Computed values

Formula, Case, Theory, Remark, Result
indium phosphide (InP), "S_P–V_In center, charge 0, spin 1, about Cs symmetry, nucleus: In with 4 P at 2.55 to 2.57 Å, 2.55 Å from the atom with the most spin, mean of 2 alike", PBEsol on HSE06 geometries, the ground state is unsure, net spin on the atom (in its Voronoi cell) 0.009 electrons
Σ9 (221)/[1-10] symmetric tilt grain boundary in face-centred cubic Au, "pulled along its normal at 0 K with the lateral lattice held, 76-site bicrystal 5.8 Å across at its narrowest with boundaries 13 Å apart, 450 eV cutoff, strain counted from the clean bicrystal's length, tension positive", r2SCAN, -, normal stress (at 0% strain) 0.4 GPa; normal stress (at 3% strain) 4.4 GPa; normal stress (at 6% strain) 7.0 GPa; normal stress (at 9% strain) 8.1 GPa; normal stress (at 9.75% strain) 8.3 GPa; normal stress (at 10.5% strain) 6.5 GPa